Simulation summary

r2SCAN+rVV10 run on C14H12F2N4S2 (space group P-1) finished: electrons per atom (filled shells, S 3p) = 3.9, band centre from the valence band top (filled shells, S 3p) = -3.16 eV, electrons per atom (filled shells, F 2p) = 5.2, band centre from the valence band top (filled shells, F 2p) = -6.63 eV
r2SCAN run on Ba2ThO4 (space group Pbam) finished: electrons per atom (filled shells, Ba 5p) = 5.9, band centre from the valence band top (filled shells, Ba 5p) = -10.65 eV, electrons per atom (filled shells, Th 6d) = 1.5, band centre from the valence band top (filled shells, Th 6d) = -1.93 eV, electrons per atom (filled shells, Th 5f) = 0.7, band centre from the valence band top (filled shells, Th 5f) = -0.90 eV